Calculated properties

DFT-r2SCAN run on scandium aluminum nitride (ScAl2N3) [P6_3mc] finished: mean atomic volume = 11.7 Å³/atom
r²SCAN+D3(BJ)-ATM run on barium tin titanium oxide (Ba3SnTi2O9) [P4/mmm], under biaxial strain of -1% in the (100) plane finished: elastic strain energy = 2.925 meV atom⁻¹, mean in-plane stress σ_∥ (positive = tensile) = -3.659 GPa
DFT-PBEsol run on Zr2InC MAX phase [P63/mmc], +2% biaxial strain in the (0001) plane, other dimensions held finished: elastic strain energy = 13.97 meV atom⁻¹, mean in-plane stress σ_∥ (positive = tensile) = 6.132 GPa
DFT-PBEsol run on Pd6Ge2Si [P-6], shear strain of +2.25% between the [0001] and [11-20] directions finished: D(E) averaged from about 0.2 eV below to about 0.2 eV above E_F = 0.222 states/eV per atom